Simulation summary

compound & system & functional & remark & O 1s binding energy (referenced to the vacuum level of the adsorbate-free surface, calibrated to one measured line) [eV] & XPS chemical shift of O 1s from the substrate component [eV] \\
\hline
a-HfO$_2$ functionalized with OH at 6.7 groups/nm² & surface O atom (bonded to H and Hf, and to In of the adsorbate; 2.1 Å below the adsorbate-free surface's top heavy atom; one of 2 alike) beside intact adsorbed InCl3, coverage 0.84 × 10¹⁴ cm⁻² & PBEsol ΔSCF on r2SCAN+rVV10 geometries & its lab check passed, but had no case like this; one small patch, and a learned potential made the glass & 536.14 & 1.63 \\
OCH$_3$-terminated α-cristobalite SiO$_2$(101) (4.9 OCH$_3$/nm²) & surface O atom (bonded to Si, and to Ga of the adsorbate; 1.3 Å below the adsorbate-free surface's top heavy atom) beside reacted GaMe3 (split into C2H6Ga (on O) and C2H6 (with CH3 from the slab, with no bond to the surface)), coverage 0.61 × 10¹⁴ cm⁻² & HSE06 ΔSCF on r2SCAN+rVV10 geometries & its lab check passed, but had no case like this; other products may be lower & 535.19 & -1.61 \\